Calculated properties

HSE06 run on interstitial Ga near the interface of amorphous Al2O3 on amorphous InGaZn4O7, 4.6 Å into the amorphous Al2O3 from interface 2, bonded to 4 O at charge +3, bonded to 1 O at charge +1 (remark: one site in one model; one charge is only metastable; includes a wider rearrangement of the stack; the defect moves or rebonds away from this site; not converged with the cell's size; its depth differs with its charge; this method missed its lab check) finished: +3/+2 trap level above the valence band edge of amorphous InGaZn4O7 = 5.29 eV, (+3/+2) charge transition level below the CBM of amorphous InGaZn4O7 = -2.81 eV, +3/+2 trap level above the valence band edge of amorphous Al2O3 = 5.13 eV, (+3/+2) charge transition level below the CBM of amorphous Al2O3 = 0.31 eV, +3/+1 trap level above the valence band edge of amorphous InGaZn4O7 = 3.85 eV, (+3/+1) charge transition level below the CBM of amorphous InGaZn4O7 = -1.38 eV
DD-PBE0 on HSE06 geometries run on rutile SnO2 (space group P4_2/mnm), N–N complex (N(O)–N(O)), charge -1, spin 1/2, about Cs symmetry, nucleus: Sn with 1 N at 2.01 Å and 5 O at 2.09 to 2.10 Å, 3.57 Å from the atom with the most spin (remark: the isotropic part lacks core polarization) finished: Fermi contact term of the ¹¹⁹Sn hyperfine interaction = 21.7 MHz, ¹¹⁹Sn dipolar hyperfine coupling T (A∥ = a_iso + 2T) = 0.63 MHz